Simulation summary

Task: estimate the PBE0-D3(BJ) on r2SCAN+rVV10 geometries result for the reaction Si-O + H2 → Si-H + H-O of one molecule with one Si-O bond in HfSiO4 (amorphous) (for one 1.62 Å Si–O bond chosen for a low-energy transition state, attacked Si bonded to 4 O, leaving O bonded to 1 Si and 2 Hf at 98° and 155° to that bond) (remark: barely checked against measurements; a learned potential made the glass; other bonds change too; probably about 0.2 eV too low, to judge by coupled cluster on molecules; the search is unsure in glasses with a metal; the attacked bond doesn't fully break).
Answer: transition-state energy (relative to the free gas and the empty glass) 1.43 eV and activation barrier (from the molecule's lowest state beside the bond) 1.27 eV

Task: estimate the optB88-vdW//r2SCAN+rVV10 result for the reaction O-[C8H11O2Si]* + HfCl4 → O-HfCl3* + [C8H11O2Si]Cl at a full inhibitor layer of trimethoxy(phenyl)silane (bound by SiPh(OMe)3 + H* → SiC8H11O2* + CH4O; 2.1 per nm²) on amorphous SiO2 with 4.1 OH/nm² (1.45 nm² periodic slab model) (remark: not checked against measurements; one patch of a glass that a learned potential made; the slab has a lower form).
Answer: transition-state energy (relative to the separated reactants) 1.10 eV, activation barrier (from the adsorbed state) 2.48 eV, reaction energy (from the separated reactants to the adsorbed products) 0.14 eV and reaction energy (from the separated reactants to the separated products) 1.10 eV

Q: What does r2SCAN+rVV10 give for the reaction RuO4 → RuO4* (in which the surface's Si-N bond parts) at a full inhibitor layer of benzotriazole (bound by benzotriazole + NH2* → C6H4N3* + NH3; 3.4 per nm²), less one molecule per cell, on amorphous Si3N4 with 4.3 NH2 and 4.3 NH per 100 Å² of surface (1.16 nm² periodic slab model) (remark: not checked against measurements; from a constrained structure, not a true saddle; its edge-sharing tetrahedra may be unusually reactive; one patch of a glass that a learned potential made; the slab has a lower form)?
A: The transition-state energy (relative to the separated reactants) is 3.82 eV, the activation barrier (from the adsorbed state) is 4.51 eV and the shift of the transition-state energy by the inhibitor (inhibited less uninhibited surface, each at its best site) is 3.41 eV.

Task: estimate the r2SCAN+rVV10 result for the reaction B-O + H2O → B-OH + H-O of one molecule with one B-O bond in BPSG (Si28B6P4O75 model, Si:B:P = 14:3:2) (for one 1.37 Å B–O bond chosen for a low-energy transition state, attacked B bonded to 3 O, leaving O bonded to 1 B and 1 Si with a bond angle of 123°) (remark: barely checked against measurements; the glass is a bond-switching model; probably about 0.2 eV too low, to judge by coupled cluster on molecules).
Answer: transition-state energy (relative to the free gas and the empty glass) 0.41 eV and activation barrier (from the molecule's lowest state beside the bond) 1.14 eV